CsBiHgSe3 in Cmcm (gap: own, wavelength: 2000, thickness: 500) was studied in r2SCAN+rVV10 with independent particles and r2SCAN+rVV10's gap, at 2000 nm, where its n at 2000 nm (for ħω < direct Eg) equals 3.12 and its birefringence at 2000 nm (if below the direct band gap) equals 0.594. Ag2Te3 in C2 (gap: HSE06, wavelength: 2000, thickness: 500) was studied in r2SCAN+rVV10 with independent particles and HSE06's gap, at 2000 nm, where its n at 2000 nm (for ħω < direct Eg) equals 4.39 and its birefringence at 2000 nm (if below the direct band gap) equals 1.957.